First-principles data

IrS4 in P21/c by r²SCAN+rVV10 -> compression modulus 49 GPa
K2Bi2Al2O7 in P-3m1 by DFT (r2SCAN) -> first-neighbor distance r(Al–O) 1.74 Å, first-neighbor distance r(Bi–O) 2.05 Å, first-neighbor distance r(K–O) 2.88 Å
monoclinic C₇H₆O₂S₅ in P2₁ by r²SCAN+rVV10 -> electron effective mass along b 2.7 m0, electron m* at 6° relative to the a–b plane normal 45 m0
tetragonal Sr-Au-Zn compound SrAu₄Zn₂ in I4/mmm by DFT (r2SCAN) -> Vzz(Sr) -0.49 ×10²¹ V/m², ηQ(Sr) 0.00, absolute value of eQV_zz/h at the strontium nucleus 3.64 MHz, highest nuclear quadrupole resonance frequency of strontium 0.607 MHz, Vzz(Zn) -0.31 ×10²¹ V/m², ηQ(Zn) 0.00
trigonal Hf₄CP₂N in P3̄m1 by DFT (r2SCAN) -> mean Hf Bader volume 12.2 Å³, mean C Bader volume 14.7 Å³, mean P Bader volume 21.1 Å³, mean N Bader volume 12.9 Å³
cubic Sc-Hf-Ir-Pt compound ScHfIrPt in F4̄3m by DFT (r2SCAN) -> mean Bader charge on scandium atoms 1.66 e, mean Bader charge on hafnium atoms 1.81 e, mean Bader charge on iridium atoms -1.81 e, mean Bader charge on platinum atoms -1.66 e
monoclinic Cu-Au compound CuAu₂ in C2/m by DFT (r2SCAN) -> DOS at EF 0.26 per eV per atom
Bi2CoPd3O8 in P-1 by r²SCAN+U -> imaginary part of the dielectric constant due to interband transitions at 3 eV 7.0, imaginary part of the dielectric constant due to interband transitions at 5 eV 9.1
HfSi in Cmcm by DFT (r2SCAN) -> DOS at EF 0.22 per eV per atom
hexagonal lanthanum aluminum silicide LaAl₃Si₂ in P6/mmm by DFT (r2SCAN) -> imaginary part of the dielectric constant due to interband transitions at 3 eV 20, imaginary part of the dielectric constant due to interband transitions at 5 eV 7.6
rhombohedral KU₂(PO₄)₃ in R3̄c by r²SCAN+U -> formation energy -2.98 eV per atom
tetragonal copper tantalum selenide Cu₂TaSe₄ in P4̄2m by r²SCAN+rVV10 -> density of states at the Fermi level with spin-orbit coupling 0.61 per eV per atom
tetragonal indium telluride In₃Te in P4/mmm by r²SCAN+rVV10 -> bare conduction-electron plasma energy Ep 5.41 eV, minimum unscreened plasma energy over polarizations 3.40 eV, lowest plasmon energy 12.23 eV, localised surface plasmon Q factor (−ε1/ε2) for 633 nm light 0.54, fraction of incident sunlight absorbed by an opaque specimen 29 %, visible transmittance T_vis at a film thickness of 10 nm 13 %
orthorhombic Mo-Ni-Pd compound Mo₂NiPd₆ in Fmmm by DFT (r2SCAN) -> DOS at EF 0.83 per eV per atom
trigonal KMoTeO₆ in P3̄1c by r²SCAN shifted to the HSE06 gap -> refractive index perpendicular to the c axis at 589 nm 3.31, refractive index along the c axis at 589 nm 1.87
tetragonal potassium sodium scandium fluoride K₂NaScF₆ in I4/m by DFT (r2SCAN) -> mean Bader charge on potassium atoms 0.90 e, mean Bader charge on sodium atoms 0.90 e, mean Bader charge on scandium atoms 2.22 e, mean Bader charge on fluorine atoms -0.82 e
hexagonal ordered Ba₀.₅Ca₀.₅As in P6̄2m by hybrid DFT (HSE06) -> theoretical VBM–CBM gap 0.57 eV
monoclinic cesium lanthanum neptunium telluride Cs₃La₂NpTe₆ in C2/m by r²SCAN+rVV10 -> net magnetization 0.33 Bohr magnetons per atom
Cs2RuO3 in P-62c by r²SCAN+rVV10 -> number of electrons in occupied 5p states per Cs atom 5.9, normalized first moment of the occupied Cs 5p projected density of states about the VBM -8.14 eV, number of electrons in occupied 4d states per Ru atom 6.0, normalized first moment of the occupied Ru 4d projected density of states about the VBM -3.32 eV, number of electrons in occupied 2p states per O atom 4.9, normalized first moment of the occupied O 2p projected density of states about the VBM -3.49 eV
orthorhombic palladium gold boride Pd₃Au₂B in Immm by DFT (r2SCAN) -> 4d-projected local density of states at the Fermi level per eV per palladium atom 0.21, 5d-projected local density of states at the Fermi level per eV per gold atom 0.099, 2p-projected local density of states at the Fermi level per eV per boron atom 0.24
trigonal Ca-Ru-Ga compound Ca₂RuGa₆ in P3̄m1 by DFT (r2SCAN) -> bulk resistivity times mean free path along the axis where the product is largest 23.4 ×10⁻¹⁶ Ω m²
orthorhombic Sn₅Sb₄Te in Immm by r²SCAN+rVV10 -> Sb 5p-band center vs. EF (occupied states) -2.96 eV, number of electrons in occupied 5s states per Te atom 1.8, Te 5s-band center vs. EF (occupied states) -11.60 eV, number of electrons in occupied 5p states per Te atom 4.2, Te 5p-band center vs. EF (occupied states) -3.20 eV
monoclinic potassium scandium neptunium oxide K₂Sc₂NpO₆ in C2/m by r²SCAN shifted to the HSE06 gap -> RI (long-wavelength limit) 1.81, high-frequency dielectric constant ε∞ 3.27, RI at 589 nm 1.84, long-wavelength Δn 0.143, refractive-index anisotropy at 589 nm 0.157, Abbe value 38
tetragonal thallium silver copper fluoride TlAgCu₂F₈ in I422 by r²SCAN shifted to the HSE06 gap -> refractive index perpendicular to the c axis at 589 nm 1.86, refractive index along the c axis at 589 nm 1.89
tetragonal gallium tin fluoride Ga₃Sn₅F₁₉ in I4cm by r²SCAN with spin–orbit coupling -> spin splitting of the valence band 0.00 meV, conduction-band spin splitting 6 meV
tetragonal Mg-Pd-Ga compound Mg₄Pd₅Ga in P4/mmm by DFT (r2SCAN) -> theoretical VBM–CBM gap 0.00 eV
rhombohedral sodium lithium plutonium sulfide Na₃LiPu₃S₈ in R3̄m by r²SCAN shifted to the HSE06 gap -> refractive index perpendicular to the c axis at 589 nm 2.73, refractive index along the c axis at 589 nm 2.49
NaFe2(SO3)2(OH)·H2O in P-1 by hybrid DFT (HSE06) -> maximum absolute site-projected moment within Fe spheres 3.48 μB
tetragonal Sr-Pd-Ag-In compound Sr₂Pd₄AgIn₃ in P4̄m2 by DFT (r2SCAN) -> L* (CIELAB colour) 83, CIE a* 5, colour coordinate b* 12, CIELAB chroma C* 13
TlCu2F4 in C2/c by DFT (r2SCAN) -> net magnetization 0.14 Bohr magnetons per atom
tetragonal La-Pt-Al-Sn compound La₂Pt₃Al₄Sn in P4̄m2 by DFT (r2SCAN) -> absorption cross section per unit volume of a small sphere in water from 400 to 700 nm 19 μm²/μm³, absorption cross section per unit volume of a small sphere in water from 700 to 1350 nm 6.1 μm²/μm³
orthorhombic CsAgH₂Cl₄ in I222 by r²SCAN+rVV10 shifted to the HSE06 gap -> RI (long-wavelength limit) 1.68, high-frequency dielectric constant ε∞ 2.84, RI at 589 nm 1.71, long-wavelength Δn 0.108, refractive-index anisotropy at 589 nm 0.115, Abbe value 44